Computed values

| crystal | symmetry | experiment | functional | result |
|---|---|---|---|---|
| B2 N1 Ti2 | P6₃/mmc, #194 | - | r²SCAN | density 4.88 g/cm³; energy above competing phases 82 meV/atom; cohesive energy 6.67 eV/atom; states at Fermi level 0.60 per eV per atom |
| Ac1 Cs1 Ge1 Te4 | P2₁, #4 | - | r²SCAN | density 5.32 g/cm³; energy above competing phases -16 meV/atom; cohesive energy 3.55 eV/atom |
| Bi2 Pd3 S2 | C2/m, #12 | - | r²SCAN | density 8.91 g/cm³; energy above competing phases 11 meV/atom; cohesive energy 3.63 eV/atom; states at Fermi level 0.29 per eV per atom |
| Ta4VRu3 | P4/mmm | - | r2SCAN+rVV10 | density 14.48 g/cm³; cohesive energy 7.69 eV/atom; states at Fermi level 0.55 per eV per atom |
| O3 Rb1 W1 | Pm-3m, #221 | - | r²SCAN | density 8.44 g/cm³; energy above competing phases 83 meV/atom; cohesive energy 5.67 eV/atom; states at Fermi level 0.20 per eV per atom |
| RbN4Cl | P-4m2 | - | r2SCAN+rVV10 | density 1.78 g/cm³; energy above competing phases 60 meV/atom; cohesive energy 4.29 eV/atom |
| O3-LiVO₂ | - | density 4.4 g/cm³ | r2SCAN+U | density 4.17 g/cm³; energy above competing phases -33 meV/atom |
| 1T-TiSe2 | P-3m1 | density 5.26 g/cm³ (hexagonal) | optB86b-vdW | density 5.31 g/cm³; states at Fermi level 0.31 per eV per atom |
| Ag1 Cs2 F6 Ga1 | R-3m, #166 | - | r2SCAN+rVV10 | density 5.28 g/cm³; energy above competing phases 15 meV/atom; cohesive energy 4.04 eV/atom |
| Ge4 S1 Se1 Te2 | Cm, #8 | - | rev-vdW-DF2 | density 5.50 g/cm³; energy above competing phases 26 meV/atom |
| NaVO3 | R3c | NaVO3 (β, metamunirite, Pnma): density 2.877 g/cm³ (synthetic, specific gravity) | DFT-LDA | density 3.99 g/cm³ |
| Co1 H6 Li1 Sr2 | Fm-3m, #225 | - | r2SCAN+rVV10 | density 3.93 g/cm³; energy above competing phases 1 meV/atom; cohesive energy 3.03 eV/atom |